Calculated properties

Co3Ti2Zr in P4/mmm, #123 by DFT (LDA) (remark: without LO-TO splitting) -> top optical phonon 311 cm-1
MgCoAl4O8 in F-43m by MACE-MPA-0 (machine-learned potential) (remark: without LO-TO splitting) -> top optical phonon 728 cm-1
O4Sr3Zn in Pm-3m, #221 by DFT (PBEsol) (remark: without LO-TO splitting) -> top optical phonon 354 cm-1
Cd2ClSb in R3m, #160 by PET-OMAD-S (machine-learned potential) (remark: without LO-TO splitting) -> top optical phonon 188 cm-1